* Cu4In (C2/c), Mg substituting for In, 1 in 6: r²SCAN+D3(BJ)-ATM (remark: doubtful: it includes the strain energy of another functional's geometry) ΔE_sub -0.1 eV
* ordered Zr₀.₂₅Ti₀.₇₅N (I4/mmm, no. 139): r2SCAN density of states within about 0.2 eV of the Fermi energy 0.415 states/eV per atom
* Ag5 Hf1 Mg4 (P4/mmm, no. 123), (101) surface plane, 12.5 Å film: HSE06 computed energy band gap 0.0 eV
* CrGeO4 (I41md), neutral Ge vacancy, 36-atom cell: HSE06 density of states within about 0.4 eV of the Fermi energy 0.017 states/eV per atom, net spin magnetic moment per cell 8 Bohr magnetons, maximum local spin moment 2.141 Bohr magnetons
* Ga3 In4 Sb7 (Cm, no. 8), point defect Vac_Ga⁰ (site 1 of 3), 42-atom cell: r²SCAN+rVV10 net spin magnetic moment per cell 1.022 Bohr magnetons, maximum local spin moment 0.163 Bohr magnetons
* Sn2AsSe2 (C2/m): rev-vdW-DF2 cell volume per atom 25 Å3/atom
* Cu10 Sn3 (P6₃/m, no. 176): PBEsol density of states within about 0.4 eV of the Fermi energy 0.229 states/eV per atom
* Ba3 Mn1 N3 (P6₃/m, no. 176): r²SCAN+SOC density of states within about 0.4 eV of the Fermi energy 0.430 states/eV per atom, maximum local spin moment 1.219 Bohr magnetons, largest magnitude of the atomic orbital moment μ_L 0.013 Bohr magnetons
* Cs2 Se4 Sn2 Sr1 (C2/m, no. 12), (010) surface plane, 6.3 Å film: PBEsol+D3 (remark: doubtful: it includes the strain energy of another functional's geometry) E_surf 0.5 J m-2
* LiTiSi2O6 (C2/c), (110) surface, 12.6 Å film: r²SCAN+D3(BJ) E_surf 1.1 J m-2
* Co2 Mo3 N1 (P4₁32, no. 213), point defect Vac_Mo⁰, 24-atom cell: r²SCAN+rVV10 density of states within about 0.4 eV of the Fermi energy 0.799 states/eV per atom, electron spin polarization in an energy window around E_F -33.07 %, net spin magnetic moment per cell 12.92 Bohr magnetons, maximum local spin moment 1.776 Bohr magnetons
* C1 Hf3 N2 (P4/mmm, no. 123), point defect Vac_N⁰ (site 1 of 3), 48-atom cell, from the pure elements: PBEsol defect formation enthalpy ΔH_f 3.7 eV
* Se10 Sn3 Zr2 (C2/m, no. 12): r²SCAN+D3(BJ) electron effective mass 0.75 m_0
* In1 Mg1 Rh4 Zn2 (P4/mmm, no. 123), point defect In_Zn⁰ (site 2 of 2), 32-atom cell: r²SCAN+D3(BJ)-ATM density of states within about 0.4 eV of the Fermi energy 0.427 states/eV per atom
* Co4 Ge1 Mo4 Si3 (C2, no. 5), point defect As_Si (site 1 of 2), 1 in 9: HSE06 ΔE_sub 2.0 eV
* Au6AgIn2 (P42/mnm), (100) surface, 17.8 Å film: PBEsol E_surf 1.1 J m-2
* Au1 Pd1 Ti6 (Pm-3, no. 200), point defect In_Pd, 1 in 4: TM (remark: doubtful: it includes the strain energy of another functional's geometry) ΔE_sub 0.3 eV
* Al2 Ca1 Cu2 (P4/nmm, no. 129), (100) surface plane, 4.1 Å film: AM05 (remark: doubtful) density of states within about 0.2 eV of the Fermi energy 0.597 states/eV per atom
* TiAl3-type TaPd₃, point defect Ag_Ta, 1 in 9: PET-OMat-S (machine-learned potential) ΔE_sub 1.1 eV
* As2 Au3 K3 (R-3m, no. 166), point defect Vac_K⁰ (14-fold site), 32-atom cell, from the pure elements: PBEsol+D3(BJ) (remark: doubtful: it includes the strain energy of another functional's geometry) defect formation enthalpy ΔH_f 2.4 eV
* PtPd2Ge4 (R-3m), (10-11) surface, 13.5 Å film: r2SCAN E_surf 0.8 J m-2
* Cu3 Ni1 Pt1 (Imm2, no. 44), (010) surface plane, 7.0 Å film: LDA WF 5.2 eV
* Co5 Nb1 Ni1 Ta1 (P4/mmm, no. 123), point defect Fe_Co (next to 8 Co and 4 Nb), 1 in 20: BEEF-vdW density of states within about 0.4 eV of the Fermi energy 0.905 states/eV per atom, electron spin polarization in an energy window around E_F -33.05 %, net spin magnetic moment per cell 10.25 Bohr magnetons, maximum local spin moment 1.818 Bohr magnetons
* Ge1 O8 Ti1 Zr2 (Cmm2, no. 35): vdW-DF3-opt1 computed widest DOS gap near the Fermi level E_F 2.097 eV, computed gap between the highest occupied and lowest unoccupied levels 2.097 eV
* Cu3 Sb1 Se4 (I-42m, no. 121), point defect Bi_Sb, 1 in 4: HSEsol density of states within about 0.4 eV of the Fermi energy 0.205 states/eV per atom
* Al1 Cu1 Pt1 Ti1 (F-43m, no. 216), (110) surface plane, 6.5 Å film: optB88-vdW density of states within about 0.2 eV of the Fermi energy 0.764 states/eV per atom
* barytocalcite BaCaC₂O₆, point defect B_C (site 2 of 2), 1 in 8: HSE06 computed widest DOS gap near the Fermi level E_F 4.951 eV, computed gap between the highest occupied and lowest unoccupied levels 1.835 eV, net spin magnetic moment per cell 1 Bohr magnetons, maximum local spin moment 0.541 Bohr magnetons
* Hf1 S6 V1 Zr1 (P312, no. 149), nanosheet, 2 layers: rVV10 WF 6.1 eV
* Au1 Pt3 (Pmmm, no. 47), (110) surface plane, 6.9 Å film: WC (remark: doubtful) density of states within about 0.2 eV of the Fermi energy 1.547 states/eV per atom
* cubic Laves phase TaCr₂, point defect Li_Cr, 25% Li: AM05 density of states within about 0.4 eV of the Fermi energy 0.905 states/eV per atom
* Co2 Ir2 Ru1 (P-3m1, no. 164): PBEsol+DMFT computed energy band gap 0.0 eV
* Ba1 S3 Sr2 (C2/c, no. 15): HSE06 computed energy band gap 3.3 eV